Calculated properties

OH-terminated α-cristobalite SiO₂(101) with 4.9 single Si-OH groups per nm², band of the bend of CH bonded to two C and Hf (mixed with the C-C stretch of CH bonded to two C and Hf; the highest in wavenumber of 5 such; 2 modes per cell) at the reacting site before the step O-Hf(C5H5)(OH)2* + H2O → O-Hf(OH)3* + CpH (earlier: HfCp(NMe2)3 binds at O-H and loses NMe2 as HNMe2, then H2O replaces the grafted group's NMe2 with OH, releasing HNMe2 (twice)), A_cell = 1.6 nm²; DFT (PBEsol) (remark: not checked against measurements; rough, from few k-points); integrated IR absorption intensity per cell, summed over both in-plane polarisations 3.9 km/mol
clean Mo(110), band of the symmetric C-H stretch of CH3 bonded to Ga (one mode per cell) at the reacting site after the step GaMe3 → GaMe2* + Me*, A_cell = 1.1 nm²; r2SCAN+rVV10 (remark: not checked against measurements; the product may have lower forms); integrated IR absorption intensity per cell, polarised along the surface normal 10 km/mol
otherwise H-saturated Si(110) surface, band of the Ge-Si stretch of SiH bonded to two Cl and Ge (one mode per cell) at the reacting site after the step SiHCl3(g) → SiHCl2* + Cl* (at two bonded surface atoms (bare Ge and bare Ge)), A_cell = 1.3 nm²; rev-vdW-DF2 (remark: not checked against measurements; the product may have lower forms); integrated IR absorption intensity per cell, polarised along the surface normal 0.0 km/mol
amorphous InGaZnO₄ slab bearing 6.9 OH per square nanometer of surface, band of the Si-H stretch of SiH2 bonded to N and O (the lower in wavenumber of 2 such; one mode per cell) at the reacting site before the step O-SiH2(NEt2)* + H2O → O-SiH2(OH)* + HNEt2 (earlier: SiH2(NEt2)2 binds at O-H and loses NEt2 as HNEt2), A_cell = 1.2 nm²; DFT (PBEsol) (remark: not checked against measurements; one small patch, and a learned potential made the glass; rough, from few k-points); integrated IR absorption intensity per cell, summed over both in-plane polarisations 19 km/mol
clean Ru(0001), band of the C-H stretch of CH3 bonded to C (the lower in wavenumber of 2 such; one mode per cell) at the reacting site after the step AlMe2(OiPr) → AlMe(OiPr)* + Me*, A_cell = 1.0 nm²; DFT (PBEsol) (remark: not checked against measurements; the product may have lower forms); integrated IR absorption intensity per cell, polarised along the surface normal 18 km/mol
β-Si3N4(0001) with 6.0 NH2 and 6.0 NH per nm², band of the symmetric N-H stretch of NH2 bonded to Hf (the higher in wavenumber of 2 such; one mode per cell) at the reacting site after the step N-H* + N-Hf(NH2)3* → (N)2Hf(NH2)2* + NH3 (earlier: HfCl4 binds at N-H and loses Cl as HCl, then NH3 replaces the grafted group's Cl with NH2, releasing HCl (three times)), 1.5 nm² cell; DFT (PBEsol) (remark: not checked against measurements; the product may have lower forms; rough, from few k-points); integrated IR absorption intensity per cell, summed over both in-plane polarisations 1.5 km/mol